| Formula | Space group | Method | Ordinary-ray index of refraction at a wavelength of 589 nm | Refractive index for 589 nm light polarised parallel to the c-axis |
|---|---|---|---|---|
| AgAsTeO6 | P-31c | r²SCAN shifted to the HSE06 gap | 2.04 | 1.97 |